Computed values

formula & symmetry & functional & wavelength at the reflectance minimum [nm] & minimum reflectance of the dip [%] \\
\hline
tetragonal Ta$_3$Rh$_2$Ir & P4/mmm & r²SCAN & 720 & 45 \\
cubic Fe$_2$CoGa & F$\bar{4}$3m & r²SCAN & 480 & 52 \\